Simulation summary

Q: What does DFT (r2SCAN) give for LuScGe₂O₇ (C2, No. 5) (remark: without LO-TO splitting)?
A: The highest zone-center phonon is 949 cm⁻¹.

Q: What does WC give for ordered Ga₀.₂₅Al₀.₂₅In₀.₅Sb₀.₂₅As₀.₇₅ (Pmm2, No. 25) (remark: doubtful: the gap is so narrow that the bands may be crossed or inverted)?
A: The computed band gap is 0.12 eV.

Task: estimate the DFT (PBEsol) result for Ni₂CuSi (I4/mmm, No. 139) (remark: without LO-TO splitting).
Answer: highest zone-center phonon 313 cm⁻¹

Task: estimate the DFT (PBEsol) result for CaLaIn4 (Imm2).
Answer: lowest optical phonon at the zone centre (negative if imaginary) 35.79 cm⁻¹